Relaxed structures from a DFT study of interstitial C near the interface of nitrided SiO2 on the polar faces of 4H-SiC

They can include metastable forms and reference structures, such as a clean host or a free molecule. Learned potentials proposed many of the starting structures, and made any amorphous part.

A periodic cell (C84H3N13O62Si122, charge -2), relaxed in r2SCAN:
284
Lattice="11.0972 0 0 -0.4268 11.089 0 -0.4669 -0.38 26.8402" pbc="T T T"
C 7.995 0.712 0.545
C 2.035 2.07 0.717
C 6.344 6.521 0.749
C 3.29 7.293 0.69
C 0.208 7.956 0.686
C 10.139 2.947 0.803
N 5.014 1.386 0.925
C 1.223 5.066 0.867
N 8.383 8.793 0.887
N 5.414 9.574 0.865
N 2.458 10.258 0.943
N 10.552 10.979 0.9
N 7.104 3.615 0.974
N 4.202 4.292 0.974
N 9.258 5.83 1.005
Si 9.738 1.143 1.316
Si 5.034 7.859 1.278
Si 1.999 8.558 1.332
Si 10.053 9.297 1.306
Si 7.113 10.016 1.259
Si 1.586 0.333 1.367
Si 6.69 1.91 1.358
Si 3.767 2.597 1.37
Si 0.773 3.341 1.434
Si 8.786 4.143 1.44
Si 5.851 4.784 1.442
Si 2.952 5.522 1.432
Si 8.056 7.082 1.404
Si 4.148 10.766 1.367
Si -0.151 6.257 1.47
C 9.695 1.141 3.216
C 6.722 1.863 3.245
C 5.003 7.778 3.192
C 2 8.504 3.226
C 10.135 9.247 3.214
C 7.141 10.037 3.184
C 4.152 10.74 3.248
C 1.588 0.387 3.252
C 3.723 2.598 3.26
C 0.756 3.341 3.297
C 8.844 4.094 3.302
C 5.867 4.835 3.304
C 2.892 5.57 3.295
C -0.109 6.294 3.318
C 7.99 7.062 3.276
Si 6.287 0.146 3.883
Si 3.297 0.876 3.899
Si 0.311 1.612 3.897
Si 8.42 2.359 3.899
Si 5.436 3.095 3.906
Si 2.464 3.835 3.923
Si 10.559 4.568 3.934
Si 7.57 5.334 3.929
Si 4.593 6.069 3.91
Si 1.601 6.793 3.914
Si 9.701 7.545 3.914
Si 6.711 8.304 3.861
Si 3.72 9.011 3.865
Si 0.732 9.748 3.881
Si 8.849 10.496 3.857
C 6.288 0.141 5.776
C 3.301 0.878 5.786
C 0.315 1.615 5.784
C 8.429 2.356 5.785
C 5.442 3.097 5.788
C 2.459 3.839 5.8
C 10.565 4.574 5.808
C 7.576 5.327 5.804
C 4.591 6.068 5.79
C 1.6 6.798 5.798
C 9.705 7.543 5.795
C 6.711 8.288 5.762
C 3.722 9.007 5.764
C 0.74 9.747 5.774
C 8.852 10.491 5.76
Si 1.595 0.381 6.418
Si 9.707 1.122 6.417
Si 6.721 1.863 6.417
Si 3.736 2.602 6.425
Si 0.751 3.341 6.431
Si 8.853 4.086 6.426
Si 5.867 4.829 6.422
Si 2.885 5.569 6.428
Si -0.11 6.308 6.428
Si 7.995 7.056 6.423
Si 5.01 7.79 6.415
Si 2.019 8.522 6.428
Si 10.133 9.267 6.423
Si 7.143 10.005 6.411
Si 4.152 10.731 6.414
C 1.599 0.38 8.295
C 9.714 1.121 8.294
C 6.725 1.865 8.29
C 3.741 2.602 8.295
C 0.756 3.343 8.303
C 8.854 4.087 8.294
C 5.867 4.827 8.293
C 2.887 5.569 8.297
C -0.111 6.309 8.299
C 8 7.053 8.305
C 5.013 7.786 8.292
C 2.016 8.524 8.313
C 10.137 9.269 8.309
C 7.145 10.002 8.295
C 4.15 10.726 8.297
Si 8.007 0.638 8.942
Si 5.019 1.36 8.933
Si 2.039 2.095 8.94
Si 10.135 2.851 8.928
Si 7.146 3.594 8.931
Si 4.163 4.331 8.943
Si 1.178 5.085 8.936
Si 9.285 5.811 8.944
Si 6.289 6.553 8.94
Si 8.431 8.781 8.947
Si 5.436 9.503 8.947
Si -0.098 -0.098 8.963
Si 3.306 7.296 8.95
Si 0.308 8.026 8.966
Si 2.441 10.247 8.971
C 8.016 0.642 10.825
C 5.022 1.35 10.797
C 2.051 2.086 10.807
C 10.146 2.858 10.791
C 7.15 3.594 10.805
C 4.174 4.331 10.818
C 1.183 5.096 10.799
C 9.284 5.809 10.829
C 6.294 6.552 10.823
C 3.304 7.296 10.823
C 8.436 8.789 10.832
C 5.437 9.494 10.837
C -0.091 -0.091 10.862
C 0.294 8.02 10.863
C 2.431 10.244 10.875
Si 6.714 1.87 11.431
Si 0.792 3.354 11.38
Si 8.863 4.074 11.442
Si 8.006 7.057 11.439
Si 9.731 1.153 11.473
Si 3.748 2.602 11.457
Si 5.875 4.822 11.459
Si 2.889 5.554 11.477
Si -0.109 6.276 11.515
Si 5.003 7.762 11.484
Si 2.005 8.499 11.492
Si 10.14 9.285 11.505
Si 7.141 10.011 11.459
Si 4.154 10.729 11.47
Si 1.597 0.409 11.566
C 0.83 3.374 13.153
C 6.709 1.873 13.291
C 3.795 2.58 13.286
C 8.849 4.066 13.322
C 2.913 5.56 13.319
C 8.011 7.071 13.292
C 7.132 10.021 13.338
C 9.728 1.178 13.35
C 5.906 4.833 13.354
C -0.133 6.253 13.445
C 5.003 7.744 13.39
C 1.981 8.473 13.357
C 10.13 9.314 13.411
C 4.14 10.702 13.359
C 1.586 0.425 13.572
Si 6.26 0.158 13.935
Si 8.404 2.365 13.926
Si 7.627 5.348 13.906
Si 3.687 8.961 13.942
Si 3.347 0.915 14.003
Si 5.454 3.115 13.955
Si 2.497 3.811 14.05
Si 10.605 4.405 13.958
Si 4.577 5.992 14.015
Si 9.691 7.579 13.98
Si 6.717 8.28 13.96
Si 8.824 10.561 13.967
Si 0.297 1.864 14.081
Si 1.61 6.678 14.054
Si 0.751 9.713 14.122
H 6.718 8.284 15.438
C -0.048 3.306 15.466
O 7.793 5.511 15.524
O 3.643 0.972 15.63
O 8.327 2.198 15.562
O 3.487 8.824 15.554
O 8.557 10.747 15.602
N 6.295 0.395 15.68
N 5.399 3.101 15.726
O 4.608 5.715 15.66
N 9.482 7.754 15.682
N 1.661 6.641 15.791
N 0.785 9.303 15.845
Si 7.91 0.754 16.184
Si 5.063 1.471 16.267
Si 2.144 8.229 16.307
C 0.8 3.845 16.379
Si 8.808 6.376 16.463
Si 4.953 4.484 16.682
Si -0.5 8.551 16.742
H 1.488 3.192 16.909
O 10.015 5.44 16.913
Si 0.594 5.699 17.044
O 0.195 7.394 17.622
O 6.022 5.14 17.743
O 7.933 6.976 17.67
O 7.891 0.844 17.77
O 3.862 3.889 17.788
O 2.712 8.27 17.818
O 4.91 1.506 17.891
O 9.924 9.471 17.907
Si 6.715 6.37 18.515
Si 3.94 2.547 18.694
O 1.115 5.43 18.656
O 5.706 7.61 18.79
O 0.137 0.623 18.9
O 2.468 1.9 18.878
Si 7.577 0.291 19.238
O 1.899 10.323 19.182
Si 9.977 10.345 19.238
Si 2.395 8.781 19.293
O 5.918 10.318 19.293
Si 1.651 0.671 19.488
O 8.475 10.61 19.704
Si 5.388 8.846 19.776
O 7.384 5.83 19.888
Si 0.621 6.311 19.922
O 1.357 7.782 20.035
O 10.072 6.21 20.07
O 3.808 8.866 20.091
O 7.422 1.619 20.152
O 4.527 2.737 20.193
O -0.437 9.771 20.638
Si 8.751 5.5 20.679
O 8.86 3.864 20.785
O 1.485 0.783 21.12
O 6.139 8.499 21.164
Si 7.879 2.677 21.292
O 1.105 5.66 21.367
Si 5.072 2.58 21.695
O 6.492 3.352 21.823
Si 0.208 10.673 21.832
O 5.401 1.051 22.159
O 8.536 6.062 22.184
O 7.634 10.418 22.165
O 8.605 1.86 22.502
Si 6.616 9.218 22.505
O 3.959 3.108 22.734
O 10.545 0.143 22.767
O 1.231 9.906 22.836
Si 1.257 5.79 22.949
Si 8.976 0.36 22.994
O 5.368 9.83 23.328
O 2.326 6.915 23.427
O 7.356 8.135 23.404
O 1.808 4.383 23.518
Si 7.72 6.575 23.452
Si 5.282 0.247 23.556
O 6.373 5.693 23.652
O -0.113 6.142 23.732
O 3.724 0.201 23.908
Si 3.158 3.67 24.006
Si 2.025 10.349 24.178
O 8.623 0.038 24.565
O 4.569 7.314 24.681
O 6.137 0.916 24.786
O 4.177 4.681 24.758
Si 5.279 5.858 24.816
O 8.615 6.502 24.782
Si 2.968 7.506 24.776
O 2.546 9.039 24.945
O 2.631 2.544 25.048
Si 10.114 6.057 25.086
O 1.506 0.132 25.15
O -0.057 2.158 25.213
O 8.273 2.39 25.356
Si 7.603 0.888 25.512
O 9.998 4.475 25.469
Si 1.423 1.66 25.684
Si 9.74 2.921 25.828
O 2.52 6.686 26.116
O -0.314 7.16 26.113
O 6.113 5.859 26.196
H 0.801 4.693 26.617

A periodic cell (C84H3N13O62Si122, charge -1, net moment 1 μB), relaxed in r2SCAN:
284
Lattice="11.0972 0 0 -0.4268 11.089 0 -0.4669 -0.38 26.8402" pbc="T T T"
C 7.993 0.711 0.547
C 2.033 2.07 0.719
C 3.288 7.292 0.691
C 0.207 7.956 0.688
C 10.136 2.947 0.804
C 6.343 6.521 0.751
N 5.012 1.386 0.928
C 1.221 5.066 0.869
N 8.381 8.794 0.889
N 5.412 9.574 0.868
N 2.456 10.258 0.946
N 10.55 10.978 0.903
N 7.102 3.615 0.977
N 4.2 4.292 0.976
N 9.255 5.83 1.008
Si 9.736 1.143 1.315
Si 5.031 7.859 1.277
Si 1.998 8.558 1.33
Si 10.051 9.297 1.304
Si 7.11 10.016 1.257
Si 1.583 0.333 1.366
Si 6.688 1.91 1.357
Si 3.764 2.596 1.368
Si 0.77 3.34 1.433
Si 8.784 4.142 1.438
Si 5.849 4.784 1.44
Si 2.95 5.521 1.431
Si 8.054 7.082 1.403
Si 4.145 10.766 1.365
Si -0.153 6.257 1.469
C 9.692 1.141 3.218
C 6.719 1.863 3.247
C 5 7.779 3.194
C 1.998 8.504 3.228
C 10.132 9.247 3.216
C 7.138 10.036 3.186
C 1.585 0.386 3.253
C 3.72 2.598 3.262
C 0.754 3.341 3.298
C 8.84 4.094 3.303
C 5.864 4.834 3.305
C 2.889 5.569 3.297
C -0.112 6.293 3.32
C 7.988 7.063 3.278
C 4.149 10.74 3.25
Si 6.284 0.146 3.881
Si 3.294 0.876 3.897
Si 0.308 1.612 3.894
Si 8.417 2.359 3.897
Si 5.433 3.095 3.904
Si 2.461 3.835 3.921
Si 10.556 4.568 3.931
Si 7.567 5.334 3.927
Si 4.59 6.069 3.908
Si 1.598 6.793 3.912
Si 9.698 7.545 3.911
Si 6.708 8.304 3.859
Si 3.717 9.012 3.863
Si 0.73 9.747 3.879
Si 8.846 10.496 3.854
C 6.285 0.142 5.779
C 3.298 0.878 5.788
C 0.311 1.615 5.785
C 8.425 2.356 5.788
C 5.44 3.097 5.79
C 2.456 3.839 5.802
C 10.561 4.574 5.809
C 7.572 5.328 5.805
C 4.589 6.068 5.792
C 1.597 6.798 5.799
C 9.701 7.543 5.796
C 6.707 8.289 5.765
C 3.72 9.008 5.767
C 0.737 9.746 5.776
C 8.848 10.49 5.761
Si 1.592 0.38 6.412
Si 9.703 1.121 6.411
Si 6.718 1.863 6.416
Si 3.733 2.602 6.42
Si 0.747 3.341 6.424
Si 8.849 4.086 6.42
Si 5.864 4.829 6.418
Si 2.883 5.569 6.422
Si -0.114 6.309 6.422
Si 7.991 7.056 6.42
Si 5.006 7.791 6.413
Si 2.017 8.522 6.424
Si 10.129 9.266 6.418
Si 7.14 10.005 6.408
Si 4.15 10.732 6.412
C 1.595 0.379 8.294
C 9.709 1.12 8.294
C 6.72 1.865 8.296
C 3.738 2.603 8.296
C 0.75 3.343 8.302
C 8.849 4.088 8.293
C 5.863 4.827 8.296
C 2.884 5.568 8.297
C -0.116 6.311 8.297
C 7.996 7.053 8.306
C 5.008 7.786 8.296
C 2.015 8.524 8.316
C 10.133 9.269 8.309
C 7.142 10.002 8.298
C 4.149 10.728 8.303
Si 8.003 0.637 8.939
Si 5.013 1.364 8.931
Si 2.035 2.093 8.926
Si 10.126 2.85 8.916
Si 7.143 3.595 8.93
Si 4.16 4.331 8.936
Si 1.172 5.088 8.922
Si 9.28 5.812 8.939
Si 6.286 6.554 8.937
Si 3.303 7.294 8.945
Si 8.427 8.781 8.944
Si 5.434 9.503 8.945
Si -0.102 -0.099 8.956
Si 0.304 8.027 8.96
Si 2.439 10.246 8.965
C 8.01 0.642 10.829
C 5.016 1.354 10.81
C 2.047 2.084 10.801
C 10.132 2.855 10.784
C 7.147 3.596 10.811
C 4.168 4.33 10.822
C 1.178 5.097 10.791
C 9.28 5.809 10.829
C 6.289 6.552 10.825
C 3.3 7.294 10.83
C 8.431 8.79 10.833
C 5.432 9.494 10.841
C -0.096 -0.091 10.86
C 0.291 8.021 10.861
C 2.429 10.243 10.875
Si 0.77 3.348 11.329
Si 6.715 1.873 11.435
Si 3.745 2.597 11.44
Si 8.859 4.077 11.443
Si 8.002 7.058 11.437
Si 9.725 1.15 11.468
Si 5.875 4.825 11.458
Si 2.883 5.563 11.452
Si -0.116 6.281 11.505
Si 5.003 7.762 11.485
Si 1.998 8.502 11.489
Si 10.135 9.284 11.501
Si 7.138 10.01 11.46
Si 4.151 10.726 11.471
Si 1.593 0.403 11.554
C 0.806 3.362 13.11
C 6.703 1.877 13.298
C 3.775 2.586 13.306
C 8.855 4.067 13.335
C 2.9 5.557 13.324
C 8.006 7.071 13.291
C 7.128 10.02 13.343
C 9.728 1.179 13.353
C 5.904 4.834 13.357
C -0.135 6.257 13.439
C 4.996 7.74 13.397
C 1.98 8.475 13.355
C 10.127 9.315 13.409
C 4.14 10.704 13.362
C 1.585 0.42 13.565
Si 6.261 0.158 13.943
Si 8.403 2.365 13.932
Si 2.456 3.815 13.865
Si 7.626 5.353 13.911
Si 3.685 8.963 13.945
Si 3.343 0.896 14.008
Si 5.46 3.124 13.969
Si 10.611 4.421 13.951
Si 4.581 5.989 14.026
Si 9.682 7.584 13.98
Si 6.714 8.279 13.967
Si 8.82 10.557 13.973
Si 0.306 1.84 14.056
Si 1.595 6.698 14.055
Si 0.743 9.707 14.123
C 0.083 3.317 15.437
H 6.711 8.279 15.445
O 7.779 5.518 15.529
O 3.639 0.988 15.629
O 8.35 2.201 15.569
O 3.485 8.838 15.556
O 8.558 10.75 15.605
N 6.299 0.404 15.684
N 5.388 3.104 15.732
O 4.569 5.681 15.662
N 9.471 7.761 15.678
N 1.672 6.647 15.784
N 0.78 9.3 15.841
Si 7.916 0.758 16.196
Si 5.065 1.469 16.28
Si 2.145 8.238 16.309
C 0.877 3.856 16.393
Si 8.821 6.369 16.457
Si 4.976 4.486 16.709
Si -0.509 8.554 16.742
O 10.047 5.413 16.821
H 1.561 3.207 16.934
Si 0.608 5.714 17.047
O 0.178 7.381 17.605
O 6.043 5.155 17.744
O 7.988 6.943 17.699
O 7.892 0.855 17.777
O 3.876 3.887 17.797
O 2.701 8.266 17.818
O 4.912 1.505 17.897
O 9.929 9.472 17.909
Si 6.742 6.377 18.535
Si 3.947 2.545 18.713
O 1.109 5.434 18.655
O 5.74 7.627 18.774
O 0.147 0.621 18.895
O 2.472 1.9 18.878
Si 7.58 0.296 19.25
O 1.911 10.324 19.186
Si 9.983 10.347 19.244
Si 2.398 8.779 19.299
O 5.918 10.326 19.291
Si 1.656 0.669 19.495
O 8.478 10.608 19.699
Si 5.4 8.85 19.775
O 7.383 5.833 19.913
Si 0.621 6.306 19.936
O 1.352 7.78 20.029
O 10.072 6.202 20.07
O 3.818 8.849 20.081
O 7.427 1.623 20.158
O 4.536 2.737 20.203
O -0.43 9.773 20.639
Si 8.756 5.495 20.699
O 8.865 3.861 20.788
O 1.488 0.783 21.123
O 6.15 8.502 21.16
Si 7.884 2.677 21.304
O 1.109 5.657 21.373
Si 5.078 2.58 21.711
O 6.498 3.354 21.831
Si 0.212 10.672 21.839
O 5.406 1.05 22.163
O 8.549 6.052 22.202
O 7.637 10.421 22.165
O 8.611 1.86 22.511
Si 6.621 9.219 22.506
O 3.961 3.107 22.741
O 10.548 0.142 22.77
O 1.235 9.903 22.838
Si 8.979 0.358 23
Si 1.26 5.788 22.958
O 5.369 9.826 23.325
O 2.331 6.914 23.429
O 7.363 8.135 23.401
O 1.81 4.38 23.523
Si 7.724 6.575 23.462
Si 5.282 0.242 23.56
O 6.376 5.695 23.656
O -0.11 6.143 23.736
O 3.724 0.199 23.908
Si 3.16 3.669 24.014
Si 2.026 10.346 24.183
O 8.624 0.034 24.569
O 4.572 7.314 24.689
O 6.136 0.91 24.79
O 4.179 4.681 24.763
Si 5.281 5.858 24.82
O 8.616 6.508 24.794
Si 2.97 7.506 24.779
O 2.546 9.037 24.951
O 2.633 2.543 25.055
Si 10.115 6.057 25.09
O 1.506 0.13 25.153
O -0.057 2.158 25.214
O 8.271 2.388 25.359
Si 7.602 0.885 25.513
O 9.995 4.476 25.471
Si 1.422 1.659 25.684
Si 9.739 2.921 25.827
O 2.519 6.684 26.118
O -0.31 7.159 26.117
O 6.116 5.856 26.2
H 0.798 4.692 26.619

A periodic cell (C84H3N13O62Si122), relaxed in r2SCAN:
284
Lattice="11.0972 0 0 -0.4268 11.089 0 -0.4669 -0.38 26.8402" pbc="T T T"
C 7.985 0.707 0.553
C 2.024 2.066 0.721
C 3.281 7.289 0.69
C 0.202 7.952 0.685
C 10.128 2.944 0.805
C 6.336 6.518 0.751
N 5.003 1.383 0.93
C 1.212 5.062 0.871
N 8.371 8.791 0.891
N 5.403 9.572 0.871
N 2.447 10.256 0.948
N 10.541 10.976 0.905
N 7.092 3.612 0.978
N 4.19 4.289 0.978
N 9.246 5.827 1.011
Si 9.727 1.141 1.315
Si 5.023 7.857 1.275
Si 1.99 8.555 1.327
Si 10.043 9.294 1.298
Si 7.101 10.014 1.257
Si 1.574 0.331 1.364
Si 6.679 1.907 1.355
Si 3.754 2.594 1.366
Si 0.761 3.337 1.432
Si 8.774 4.14 1.435
Si 5.839 4.782 1.438
Si 2.941 5.519 1.43
Si 8.045 7.08 1.402
Si 4.136 10.764 1.364
Si -0.162 6.254 1.467
C 9.681 1.139 3.221
C 6.707 1.862 3.249
C 4.99 7.778 3.197
C 1.988 8.502 3.229
C 10.122 9.245 3.215
C 7.126 10.035 3.189
C 1.574 0.385 3.256
C 3.709 2.597 3.265
C 0.743 3.339 3.3
C 8.829 4.093 3.304
C 5.853 4.833 3.307
C 2.879 5.569 3.299
C -0.123 6.293 3.32
C 7.976 7.062 3.28
C 4.139 10.739 3.253
Si 6.273 0.145 3.88
Si 3.283 0.875 3.895
Si 0.297 1.61 3.891
Si 8.405 2.358 3.894
Si 5.423 3.094 3.902
Si 2.45 3.834 3.917
Si 10.544 4.567 3.926
Si 7.555 5.333 3.924
Si 4.58 6.069 3.905
Si 1.587 6.793 3.908
Si 9.687 7.544 3.907
Si 6.696 8.303 3.858
Si 3.706 9.011 3.862
Si 0.719 9.745 3.875
Si 8.835 10.494 3.85
C 6.272 0.143 5.784
C 3.286 0.878 5.792
C 0.297 1.614 5.786
C 8.409 2.357 5.791
C 5.427 3.098 5.794
C 2.443 3.84 5.804
C 10.546 4.575 5.809
C 7.557 5.33 5.807
C 4.576 6.07 5.795
C 1.584 6.798 5.801
C 9.686 7.544 5.796
C 6.693 8.289 5.77
C 3.708 9.01 5.772
C 0.724 9.745 5.777
C 8.833 10.489 5.761
Si 1.577 0.379 6.404
Si 9.687 1.119 6.403
Si 6.703 1.865 6.416
Si 3.721 2.604 6.414
Si 0.732 3.341 6.415
Si 8.832 4.088 6.413
Si 5.85 4.83 6.417
Si 2.871 5.57 6.415
Si -0.13 6.31 6.414
Si 7.976 7.057 6.416
Si 4.992 7.792 6.413
Si 2.004 8.522 6.42
Si 10.114 9.266 6.412
Si 7.125 10.005 6.406
Si 4.138 10.735 6.411
C 1.579 0.378 8.292
C 9.689 1.118 8.291
C 6.702 1.868 8.308
C 3.724 2.607 8.298
C 0.732 3.344 8.301
C 8.829 4.093 8.291
C 5.847 4.83 8.305
C 2.871 5.57 8.299
C -0.134 6.315 8.294
C 7.979 7.055 8.31
C 4.991 7.788 8.305
C 2.002 8.524 8.32
C 10.116 9.271 8.309
C 7.125 10.004 8.304
C 4.136 10.734 8.312
Si -0.12 -0.097 8.946
Si 7.984 0.638 8.939
Si 4.994 1.372 8.937
Si 2.022 2.092 8.908
Si 10.099 2.849 8.894
Si 7.127 3.599 8.932
Si 4.144 4.333 8.935
Si 1.156 5.095 8.902
Si 9.262 5.815 8.933
Si 6.269 6.556 8.939
Si 3.287 7.293 8.945
Si 8.41 8.783 8.942
Si 5.418 9.505 8.947
Si 0.288 8.032 8.952
Si 2.425 10.248 8.957
C 7.987 0.645 10.839
C 4.991 1.37 10.837
C 2.029 2.085 10.787
C 10.097 2.853 10.763
C 7.13 3.604 10.824
C 4.147 4.333 10.838
C 1.158 5.104 10.775
C 9.264 5.813 10.832
C 6.271 6.555 10.834
C 3.28 7.291 10.849
C 8.413 8.792 10.837
C -0.114 -0.087 10.857
C 0.275 8.029 10.858
C 5.413 9.497 10.851
C 2.418 10.246 10.871
Si 0.732 3.348 11.243
Si 6.699 1.882 11.446
Si 3.711 2.606 11.443
Si 8.845 4.082 11.441
Si 2.856 5.562 11.443
Si 7.984 7.062 11.438
Si 1.579 0.399 11.531
Si 9.705 1.15 11.459
Si 5.86 4.832 11.469
Si -0.132 6.293 11.489
Si 4.987 7.763 11.494
Si 1.98 8.511 11.485
Si 10.115 9.288 11.495
Si 7.12 10.01 11.465
Si 4.135 10.731 11.473
C 0.744 3.355 13.016
C 6.681 1.89 13.314
C 7.989 7.073 13.297
C 9.716 1.183 13.358
C 3.708 2.616 13.376
C 8.854 4.07 13.351
C 5.888 4.839 13.376
C 2.857 5.539 13.369
C -0.141 6.272 13.428
C 4.971 7.737 13.413
C 1.968 8.494 13.352
C 10.11 9.319 13.405
C 7.112 10.022 13.351
C 4.13 10.721 13.363
C 1.578 0.418 13.546
Si 2.344 3.817 13.754
Si 8.391 2.37 13.943
Si 10.616 4.45 13.916
Si 7.62 5.358 13.924
Si 3.675 8.983 13.943
Si 6.253 0.165 13.956
Si 3.326 0.884 14.027
Si 0.321 1.819 13.984
Si 5.444 3.14 14.002
Si 9.663 7.592 13.977
Si 6.697 8.278 13.98
Si 8.805 10.554 13.979
Si 4.566 5.984 14.056
Si 1.575 6.744 14.052
Si 0.718 9.714 14.12
C 0.354 3.36 15.328
O 7.807 5.501 15.539
H 6.7 8.273 15.459
O 3.634 0.992 15.644
O 8.372 2.202 15.581
O 3.48 8.917 15.554
O 8.556 10.749 15.61
N 6.3 0.41 15.694
O 4.54 5.657 15.685
N 9.468 7.756 15.675
N 5.381 3.102 15.756
N 1.702 6.721 15.77
N 0.757 9.334 15.841
Si 7.919 0.759 16.213
Si 5.065 1.463 16.304
C 1.157 3.938 16.278
Si 2.148 8.313 16.304
Si 8.897 6.32 16.44
O 10.175 5.358 16.645
Si 5.001 4.488 16.745
Si -0.526 8.563 16.743
H 1.871 3.303 16.799
Si 0.693 5.77 17.007
O 0.157 7.37 17.586
O 6.088 5.168 17.736
O 7.898 0.861 17.79
O 3.915 3.892 17.841
O 8.139 6.82 17.751
O 2.682 8.314 17.81
O 4.918 1.497 17.916
O 9.912 9.46 17.918
Si 6.824 6.357 18.549
O 1.135 5.44 18.615
O 5.869 7.652 18.731
Si 3.974 2.542 18.754
O 0.205 0.589 18.864
O 2.494 1.91 18.906
Si 10.009 10.346 19.249
Si 7.603 0.31 19.274
Si 2.435 8.777 19.32
O 1.991 10.336 19.268
O 5.952 10.327 19.311
Si 1.688 0.669 19.526
O 8.518 10.649 19.716
Si 5.465 8.831 19.767
O 7.399 5.801 19.945
Si 0.646 6.288 19.929
O 1.375 7.765 20.009
O 3.88 8.774 20.05
O 10.099 6.17 20.062
O 7.443 1.641 20.171
O 4.576 2.74 20.228
O -0.401 9.764 20.633
Si 8.784 5.484 20.726
O 8.897 3.853 20.828
O 1.463 0.802 21.142
O 6.196 8.472 21.156
Si 7.909 2.672 21.338
O 1.139 5.643 21.361
Si 5.106 2.575 21.743
Si 0.22 10.662 21.85
O 6.525 3.347 21.872
O 5.424 1.038 22.169
O 8.575 6.076 22.212
O 7.632 10.417 22.17
O 8.638 1.841 22.528
Si 6.628 9.205 22.511
O 10.55 0.095 22.788
O 3.977 3.093 22.759
O 1.259 9.896 22.831
Si 8.986 0.335 23.017
Si 1.274 5.777 22.954
O 5.356 9.803 23.304
O 2.336 6.909 23.425
O 7.369 8.137 23.423
O 1.824 4.37 23.517
Si 7.734 6.578 23.474
Si 5.287 0.222 23.561
O 6.388 5.694 23.658
O -0.1 6.126 23.729
O 3.73 0.194 23.913
Si 3.169 3.661 24.025
Si 2.034 10.34 24.187
O 8.628 0.013 24.584
O 4.575 7.308 24.689
O 6.14 0.882 24.793
O 4.188 4.675 24.77
Si 5.288 5.855 24.82
O 8.627 6.504 24.802
Si 2.974 7.499 24.779
O 2.549 9.03 24.956
O 2.632 2.539 25.065
Si 10.126 6.047 25.086
O 1.508 0.124 25.15
O -0.062 2.147 25.215
O 8.267 2.375 25.359
Si 7.603 0.871 25.518
O 9.997 4.467 25.471
Si 1.419 1.652 25.684
Si 9.734 2.912 25.825
O 2.521 6.675 26.117
O -0.301 7.149 26.116
O 6.12 5.857 26.203
H 0.791 4.688 26.621
